Calculated properties

DFT (PBEsol) run on monoclinic ZnCu2SiS3Te [Cm, no. 8] finished: mean electron mass = 0.18 m_e
r2SCAN meta-GGA run on orthorhombic Sr3As2 [Immm, no. 71] finished: mean electron mass = 0.19 m_e
DFT (PBEsol) run on tetragonal Al2ZnSe2S2 [P-42m, no. 111] finished: mean electron mass = 0.27 m_e
r2SCAN meta-GGA run on hexagonal HfK2F6 [P-62m, no. 189] finished: mean electron mass = 0.67 m_e
r2SCAN meta-GGA run on tetragonal VNbIn2O8 [I-4, no. 82] (remark: doubtful) finished: mean electron mass = 1.70 m_e
r²SCAN+D3(BJ)-ATM run on monoclinic Zn6S5Te [C2, no. 5] finished: mean electron mass = 0.19 m_e
r2SCAN meta-GGA run on monoclinic NbMnCd2O6 [C2, no. 5] (remark: not the ground state; doubtful) finished: mean electron mass = 0.79 m_e
r2SCAN meta-GGA run on cubic HgBaKSb [F-43m, no. 216] finished: mean electron mass = 0.22 m_e
r²SCAN+D4+SOC run on rhombohedral BiSrBaAt [R3m, no. 160] finished: mean electron mass = 0.16 m_e
r2SCAN meta-GGA run on RbScO2 [I-42d] finished: mean electron mass = 0.46 m_e
DFT (PBEsol) run on hexagonal LaSiO3F [P-62m, no. 189] finished: mean electron mass = 0.50 m_e
HSE06 hybrid DFT run on SiC [R3m], sheet, 1 layer finished: mean electron mass = 0.37 m_e